Calculated properties

AuBaAs2 (space group Cmcm, #63) was studied in r2SCAN+rVV10, where its average Bader charge of Ba equals 1.34 e, its average Bader charge of Au equals -0.48 e and its average Bader charge of As equals -0.43 e. Within DFT-r2SCAN, NiMnCaAs2 (space group I-4m2, #119) is found to have an average Bader charge of Ca of 1.45 e, an average Bader charge of Mn of 0.75 e, an average Bader charge of Ni of -0.08 e and an average Bader charge of As of -1.06 e. Within DFT-r2SCAN, RePO5 (space group C2/c, #15) is found to have an average Bader charge of Re of 2.70 e, an average Bader charge of P of 3.91 e and an average Bader charge of O of -1.32 e. Within r2SCAN+rVV10, MgTl3Na3I8 (space group R-3m, #166) is found to have an average Bader charge of Na of 0.86 e, an average Bader charge of Tl of 0.60 e, an average Bader charge of Mg of 1.68 e and an average Bader charge of I of -0.76 e. AgZr2Mg2 (space group I4/mmm, #139) was studied in DFT-r2SCAN, where its average Bader charge of Mg equals 1.18 e, its average Bader charge of Zr equals -0.24 e and its average Bader charge of Ag equals -1.75 e. ScPt9Al2 (space group P4/mmm) was studied in DFT-r2SCAN, where its average Bader charge of Sc equals 1.71 e, its average Bader charge of Pt equals -0.67 e and its average Bader charge of Al equals 2.15 e. Within DFT-r2SCAN, ZnRh5Sc2Ge2 (space group P4/mbm, #127) is found to have an average Bader charge of Sc of 1.67 e, an average Bader charge of Rh of -0.76 e, an average Bader charge of Zn of 0.29 e and an average Bader charge of Ge of 0.09 e. ZnCu3Cs2F12 (space group R-3m, #166) was studied in DFT-r2SCAN, where its average Bader charge of Cs equals 0.95 e, its average Bader charge of Cu equals 1.67 e, its average Bader charge of Zn equals 1.55 e and its average Bader charge of F equals -0.71 e. Within DFT-r2SCAN, Ga3CoTb8 (space group P63mc, #186) is found to have an average Bader charge of Tb of 1.10 e, an average Bader charge of Co of -2.47 e and an average Bader charge of Ga of -2.10 e. Within DFT-r2SCAN, Ag2Zr (space group Cmcm, #63) is found to have an average Bader charge of Zr of 1.39 e and an average Bader charge of Ag of -0.69 e. RbH2SeI (space group Pmma, #51) was studied in r2SCAN+rVV10, where its average Bader charge of Rb equals 0.84 e, its average Bader charge of H equals -0.05 e, its average Bader charge of Se equals 0.00 e and its average Bader charge of I equals -0.73 e. Within DFT-r2SCAN, Sn5InNi3 (space group C2/m, #12) is found to have an average Bader charge of Ni of -0.63 e, an average Bader charge of In of 0.40 e and an average Bader charge of Sn of 0.30 e.